Computed values

Calculations on Al_Ga accompanied by added F near the interface of an a-SiO$_2$ layer on a-InGaZnO$_4$ (model #2) (depth in a-InGaZnO$_4$ = 4.1 Å, relative to interface 1) with r2SCAN (remark: one site in one model; includes a wider rearrangement of the stack; not checked against measurements) yield a fluorine binding energy with respect to interstitial F 7.0 Å into amorphous InGaZnO$_4$ (positive = bound), Fermi level at the valence-band maximum of amorphous InGaZnO$_4$ of 0.52 eV.